DFT results

compound, case, functional, remark, result
metathesis reaction Ga(CH3)3 + Al(C2H5)3 → Ga(C2H5)(CH3)2 + Al(C2H5)2(CH3) in the gas phase, -, r2SCAN-D4//ωB97X-D3(BJ), not checked against measurements, ΔrH(298 K) -4.2 kJ mol⁻¹
gas-phase silylation reaction MoO2Br2 + SiH4 → MoO2(SiH3)Br + HBr, -, PW6B95-D3(BJ)//ωB97X-D3(BJ), "not checked against measurements; a species has a lower, rearranged form", ΔrH(298 K) 116.3 kJ mol⁻¹
the gas-phase reaction NH3 + Si(OH)3(Si(OH)3) → SiH(OH)3 + Si(OH)3(NH2), "second reactant: a molecular model of an oxygen vacancy, which is an Si-Si bond; surface modeled: silica", PBE0-D3(BJ)//ωB97X-D3(BJ), not checked against measurements, ΔrH(298 K) -79.8 kJ mol⁻¹
gas-phase reaction RuCp(dmpd) + NH3 → Ru(dmpd)(NH2) + CpH, "dmpd: 2,4-dimethylpentadienyl", CCSD(T)//PBE0-D3(BJ), not checked against measurements, ΔH_rxn at 298 K 247.1 kJ mol⁻¹
gas-phase reaction BiH2(OiPr) → BiH + iPrOH, -, CCSD(T)//PBE0-D3(BJ), not checked against measurements; spin-orbit coupling is treated only roughly, ΔH_rxn at 298 K 0.0 kJ mol⁻¹
gas-phase reaction NH3 + Si(OCH3)(OSiH3)3 → Si(OH)(OSiH3)3 + CH3NH2, second reactant: a molecular model of a methoxy group; surface modeled: silica, PBE0-D3(BJ)//ωB97X-D3(BJ), not checked against measurements, ΔrH(298 K) -10.5 kJ mol⁻¹
gas-phase reaction Hf(CH3)2Cp2 + SiH3NHSiH3 → Hf(N(SiH3)2)(CH3)2Cp + CpH, second reactant: a molecular model of an imide bridge; surface modeled: silicon nitride, PBE0-D3(BJ)//ωB97X-D3(BJ), not checked against measurements, ΔrH(298 K) 62.4 kJ mol⁻¹
gas-phase reaction Sn(OEt)2 → Sn(OH)(OEt) + C2H4, -, r2SCAN-D4//PBE0-D3(BJ), not checked against measurements, ΔH_rxn at 298 K 60.4 kJ mol⁻¹
gas-phase protolysis Al(N(CH3)2)3 + HI → Al(N(CH3)2)2I + HN(CH3)2, -, PBE0-D3(BJ)//ωB97X-D3(BJ), -, ΔrH(298 K) -75.2 kJ mol⁻¹
gas-phase reaction GaMe2(tBu) → GaHMe2 + Me2C=CH2, -, ωB97M-V//PBE0-D3(BJ), not checked against measurements, ΔH_rxn at 298 K 81.8 kJ mol⁻¹; G(products) − G(reactants) at 298 K and 1 bar 36 kJ mol⁻¹; G(products) − G(reactants) at 500 K and 1 bar 4 kJ mol⁻¹; G(products) − G(reactants) at 700 K and 1 bar -28 kJ mol⁻¹
gas-phase oxidative addition Ir(MeCp) + SiH4 → IrH(MeCp)(SiH3), -, PW6B95-D3(BJ)//ωB97X-D3(BJ), the same calculation in ωB97M-V missed its lab check on transition metals' reaction enthalpies; strong spin-orbit coupling is left out, ΔrH(298 K) -299.9 kJ mol⁻¹
gas-phase reaction TaCl4(NHEt) → TaHCl4 + HN=CHMe, -, ωB97M-V//PBE0-D3(BJ), not checked against measurements, ΔH_rxn at 298 K 199.7 kJ mol⁻¹; G(products) − G(reactants) at 298 K and 1 bar 149 kJ mol⁻¹; G(products) − G(reactants) at 500 K and 1 bar 114 kJ mol⁻¹; G(products) − G(reactants) at 700 K and 1 bar 78 kJ mol⁻¹
gas-phase reaction Al(MeCp)Cl2 → AlHCl2 + cyclo[C(CH2)CHCHCHCH], -, ωB97M(2)//PBE0-D3(BJ), not checked against measurements, ΔrH(298 K) 204.5 kJ mol⁻¹
the gas-phase reaction H2O + cyclo[CH2SiH2CH2SiH2] → CH3SiH2CH2SiH2OH, second reactant: a molecular model of a carbosilane ring of two Si; surface modeled: a low-k organosilicate, PW6B95-D3(BJ)//ωB97X-D3(BJ), not checked against measurements, ΔrH(298 K) -166.4 kJ mol⁻¹
gas-phase reaction HfCpCl3 + Si(NH2)(OSiH3)3 → Hf(NHSi(OSiH3)3)Cl3 + CpH, second reactant: a molecular model of an amino group on oxide; surface modeled: silicon oxynitride, PW6B95-D3(BJ)//ωB97X-D3(BJ), "not checked against measurements; the new group bends back onto the metal, which a surface may not allow", ΔrH(298 K) 45.7 kJ mol⁻¹
gas-phase reaction Ru(acac)2(CO)2 → Ru(acac)2(CO) + CO, acac: acetylacetonate, rev-vdW-DF2//PBE0-D3(BJ), the same calculation in ωB97M-V missed its lab check, ΔrH(298 K) 192.2 kJ mol⁻¹